{"compound": "WAu7", "space_group": "Im-3m", "method": "EAM (force field)", "GH [GPa]": 24.64, "polycrystalline Young's modulus (Hill) [GPa]": 70.56, "C11 [GPa]": 178.4, "C12 [GPa]": 169.0, "C44 [GPa]": 61.49, "highest Γ-point phonon frequency of the simulation cell [cm-1]": 134.9}
{"compound": "(100)-oriented La2NiS4 surface", "space_group": "I4/mmm", "system": "9.4-Å-thick slab", "method": "PW91", "mean density of states in a window of roughly ±0.2 eV centred on EF [states/eV per atom]": 0.469, "largest atomic spin magnetic moment [μ_B]": 0.988}